First-principles data

r²SCAN with HSE06 band edges gives the H_i defect in Cu2InAlS4 (space group I-42m) (Δμ at the growth limit of lowest defect ΔHf) a formation energy with Fermi level at valence band top (charge +1) of 0.86 eV and a formation energy with Fermi level at valence band top (charge -1) of 3.24 eV.
r²SCAN with HSE06 band edges predicts that Ta vacancy in Li2TaNbO6 (space group R3) (in the growth that favours it most) has a formation energy with Fermi level at valence band top (charge -4) of 16.16 eV and a formation energy with Fermi level at valence band top (charge -5) of 18.09 eV.
r²SCAN with HSE06 band edges predicts that the H_i defect in Ca11Al14O32 (space group C2) (Δμ at the growth limit of lowest defect ΔHf) has a formation energy with Fermi level at valence band top (charge +1) of -2.72 eV and a formation energy with Fermi level at valence band top (charge -1) of 4.98 eV.
r²SCAN with HSE06 band edges gives the F_O defect in orthorhombic Sc2Mo3O12 (Wyckoff 8d, x = 0.17, y = 0.36, z = 0.2, optimal growth conditions for forming this defect) (remark: further charges may be stable) a formation energy with Fermi level at valence band top (charge +1) of -2.27 eV and a formation energy with Fermi level at valence band top (charge 0) of 1.81 eV.